Simulation summary

[rev-vdW-DF2//r2SCAN+rVV10] Cu2O(100) surface bearing 5.6 bridging OH groups per nm², representing the native oxide of copper, reaction RuCp2 → C10H9Ru* + H* (by C-H scission, and then H2O leaves to the gas, taking the surface's OH with it; RuCp2 = bis(cyclopentadienyl)ruthenium), 1.43 nm² cell (remark: r2SCAN+rVV10 missed its lab check on barriers; a lower path may exist): ETS − EIS, with the adsorbed state as initial state (IS) = 1.48 eV, transition-state energy relative to the separated reactants = 0.82 eV
[r²SCAN] amorphous In-Ga-Zn oxide (In:Ga:Zn = 1:3:6), O atom (bonded to 1 Ga and 3 Zn; 2.64 Å from the defect) at interstitial H (charge -1; as a hydroxyl; nearest metals Zn at 2.4 Å, Zn at 2.4 Å, Zn at 2.6 Å, Zn at 2.7 Å and In at 2.7 Å) (remark: such values missed their lab check; a learned potential made the glass; it may ionize in a larger cell; metals trap two of the electrons, and in HSE06 such forms are almost never as stable as charge +1): C_Q(¹⁷O) = 2.09 MHz, electric field gradient asymmetry parameter = 0.60